DFT results

r2SCAN+rVV10 predicts that one H2 molecule in hydrogenated amorphous carbon (a-C:H) with 36% H (modelled as C96H54) (at one cell's lowest site, centred 2.67 Å from the nearest atom of the undisturbed glass, closest contact H to H 2.69 Å) (remark: not checked against measurements; the glass is a bond-switching model) has a dissolution energy (referenced to the free gas, negative if favorable) of -0.16 eV and a ΔZPE of dissolution of 0.05 eV. RPBE on rescaled r2SCAN geometries gives oxygen trapped by the rhodium vacancy in cubic rhodium aluminide (Pm3̄m, cubic) (4 Al and 1 Rh around O, counting Rh vacancy formation relative to pure Rh, O supplied by H₂O with loss of H₂) (remark: not checked against measurements) a solution energy without ZPE correction of 2.54 eV and a heat of solution with the ZPE correction calculated in r2SCAN of 2.31 eV. r2SCAN+rVV10 gives one Xe atom in amorphous SiO2 (at one cell's lowest site, centred 3.07 Å from the nearest atom of the undisturbed glass, closest contact Xe to O 3.18 Å) (remark: not checked against measurements; a learned potential made the glass) a dissolution energy (referenced to the free gas, negative if favorable) of -0.04 eV and a ΔZPE of dissolution of 0.01 eV. DFT-r2SCAN predicts that a substitutional Ti impurity at the Mo site in tetragonal dimolybdenum nitride (I4₁/amd, tetragonal) (rich limits from the elemental reference phases or the onset of spontaneous vacancy formation, neglecting secondary compound phases) (remark: not checked against measurements; the host's order may not be its lowest; the perfect host can distort, which makes this less sure; may not be converged with the cell's size) has an E_sol(Ti), Mo-rich, μ_Ti = E_bulk(Ti) of -2.84 eV and an E_sol(Ti), N-rich, μ_Ti = E_bulk(Ti) of -2.86 eV. DFT-r2SCAN predicts that a substitutional Co impurity at the Nb site in tetragonal Nb₄N₃ (I4/mmm, tetragonal) (energetically preferred inequivalent site, rich-limit μ set by the bulk elements or by vacancies forming spontaneously, secondary compounds excluded) (remark: not checked against measurements) has an E_sol(Co), Nb-rich, μ_Co = E_bulk(Co) of 2.03 eV and an E_sol(Co), N-rich, μ_Co = E_bulk(Co) of 0.40 eV. PBEsol on r2SCAN geometries predicts that a substitutional Ru impurity at the B site in hexagonal zirconium diboride (P6/mmm, hexagonal) (rich limits from the elemental reference phases or the onset of spontaneous vacancy formation, neglecting secondary compound phases) (remark: not checked against measurements; may not be converged with the cell's size) has an E_sol(Ru), Zr-rich, μ_Ru = E_bulk(Ru) of 4.30 eV and an E_sol(Ru), B-rich, μ_Ru = E_bulk(Ru) of 5.92 eV. PBEsol on r2SCAN geometries gives a substitutional Al impurity at the Mo site in hexagonal molybdenum monocarbide (P6̄m2, hexagonal) (remark: not checked against measurements) a solution energy of Al relative to bulk Al and bulk Mo of 2.90 eV. r2SCAN+rVV10 on rescaled r2SCAN geometries predicts that interstitial F in Ni2Si (Pnma) (most stable site, F next to 1 Si and 3 Ni, F taken from F2 gas) (remark: not checked against measurements) has a solution energy without ZPE correction of 1.03 eV and a heat of solution with the ZPE correction calculated in r2SCAN of 1.06 eV. RPBE on rescaled r2SCAN geometries gives interstitial H in NbN (P-6m2) (most stable site, H next to 3 Nb and 6 N, H taken from H2 gas) (remark: not checked against measurements) a solution energy without ZPE correction of 0.84 eV and a heat of solution with the ZPE correction calculated in r2SCAN of 1.00 eV. DFT-r2SCAN gives interstitial Si in hexagonal tantalum nitride (P6̄m2, hexagonal) (remark: not checked against measurements; it pushes an atom of N off its site) a solution energy of Si relative to bulk Si of 8.94 eV. RPBE on r2SCAN geometries gives Ag_i in amorphous W₂C (relaxed from the largest voids, site-averaged) (remark: not checked against measurements; a learned potential made the glass; the glass settled further at some sites) a solution energy relative to bulk Ag of 2.56 eV. PBEsol on r2SCAN geometries gives In on Al's site in TiAl3 (I4/mmm) (the lowest of the inequivalent sites) (remark: not checked against measurements) a solution energy of In relative to bulk In and bulk Al of 0.65 eV.